- HCl adsorbed on bare Ru(10-10), coverage 1.09 per nm², reacted: split into Cl (on Ru) and H (on Ru), 1 Cl-H bond opened: r2SCAN+rVV10 nonlocal dispersion term of the adsorption energy -0.21 eV